Calculated properties

Compound  Case  Method  Remark  Result
amorphous oxide with a metal composition of In:Ga:Zn = 3:2:1  In atom (neighbours O at 2.07, 2.09, 2.12 and 2.40 Å; nearest metal Ga at 2.92 Å; 2.31 Å from the defect) with the most spin in its sphere at an O vacancy holding one H (charge 0; as H on metal; the missing O was bonded to 3 In; nearest metals In at 2.0 Å, In at 2.3 Å, In at 2.5 Å, In at 3.0 Å and In at 3.5 Å)  DFT-r2SCAN  not checked against measurements; a learned potential made the glass; it may ionize in a larger cell; this method's Ga and In couplings were 30 to 70% too small in two measured radicals; the isotropic part lacks core polarization; this form is never the stable one in HSE06  isotropic hyperfine parameter a for In-115 2539 MHz; weakest principal hyperfine coupling to the indium-115 nucleus 2480 MHz; principal hyperfine parameter A_ii of ¹¹⁵In (second largest in magnitude) 2484 MHz; ¹¹⁵In HFCC (largest-magnitude principal component) 2654 MHz
gas-phase ion-pair formation e⁻ + MoCl4(OtBu) → MoCl3(OtBu)⁺ + Cl⁻ + e⁻  -  B2GP-PLYP-D3(BJ)//ωB97X-D3(BJ)  not checked against measurements  0 K thermochemical threshold energy 6.58 eV
In atom dissolved interstitially in amorphous SiOCN with 11% H content  charge q = +2, E_F − E_VBM = E_g/2, mean of the per-cell minimum-energy sites  PBEsol on r2SCAN geometries  not checked against measurements; the glass is a bond-switching model; charge or spin leaves the guest in some cells  solution energy referenced to bulk In 3.79 eV; solution energy relative to an isolated In atom 1.07 eV
reaction H2* + Br* → HBr* + H* on Si-terminated TaSi2(10-12)  -  r2SCAN+rVV10//rev-vdW-DF2  not checked against measurements  reaction energy E_rxn, non-interacting separate adsorbates 0.90 eV